First-principles data

| compound | case | method | remark | result |
|---|---|---|---|---|
| hydroxylated monoclinic HfO2(-111), with 2.3 terminal OH and 2.3 bridging OH per nm² | C atom (in C8H20N2OTa; bonded to 2 H, N and C; one of 2 alike) of the adsorbed product of the step O-Ta(NtBu)(NEt2)2* + H2O → O-Ta(NtBu)(NEt2)(OH)* + HNEt2 (earlier: Ta(NtBu)(NEt2)3 binds at O-H and loses NEt2 as HNEt2), coverage 0.76 per nm² | HSE06 ΔSCF on r2SCAN+rVV10 geometries | not checked against measurements; the product may have lower forms | core-level C 1s binding-energy shift (relative to C bonded to 2 H, N and C in gaseous Ta(NtBu)(NEt2)3, a mean over 6 such atoms) 0.18 eV |
| Ru(0001), with a quarter layer of O in hcp hollows (2×2) | C atom (in C6H5S; bonded to H and 2 C, and to Ru of the surface; C-C 1.41 to 1.44 Å, C-surface Ru 2.36 Å) of reacted PhSH (split into C6H5S (on O and Ru) and H (on Ru)), coverage 0.99 per nm² | PBEsol ΔSCF on r2SCAN+rVV10 geometries | not checked against measurements; other products may be lower | core-level C 1s binding-energy shift (relative to C bonded to H and 2 C in gaseous PhSH, C-C 1.39 to 1.40 Å, after adding the adsorbate-free surface's work function) -0.59 eV |